Q: What does MVS give for B substituting for C (next to 2 Hf and 4 V) in Hf2VC3 (I4/mmm) (1 in 15)?
A: The density of states within about 0.4 eV of the Fermi level is 0.300 states/eV per atom.

Q: What does r2SCAN+SOC give for Ca2Ir2GaSi (P4mm)?
A: The volume is 20.3 Å³ per atom.

Task: estimate the DFT-r2SCAN result for MoCo8 (I4/mmm) (remark: doubtful).
Answer: elastic constant C44 144.9 GPa, Poisson's ratio (Hill average) 0.292, longitudinal speed of sound in a polycrystal 5.913 km/s, transverse speed of sound in a polycrystal 3.203 km/s and elastic Debye temperature 473.7 K

Task: estimate the DFT-PBEsol result for the MoIr2 (001) surface (Cmcm) (t_film = 10.9 Å).
Answer: work function 5.12 eV

Q: What does SCAN give for HfTiSiGeO8 (Imm2)?
A: The volume is 10.0 Å³ per atom.

Q: What does DFT-HSE06 give for LaRhCuZn (R3m)?
A: The density of states within about 0.2 eV of the Fermi level is 0.392 states/eV per atom and the mean Fermi velocity is 5.240 10⁵ m/s.

Q: What does r2SCAN+D3(BJ) give for a 2D slab of Hf2Pt2S3Se5 (Cm) (2L)?
A: The cleavage energy is 0.42 J/m².

Q: What does PBEsol+D3(BJ)+SOC give for Al4N2PAs (P3m1)?
A: The density of states within about 0.4 eV of the Fermi level is 0.051 states/eV per atom.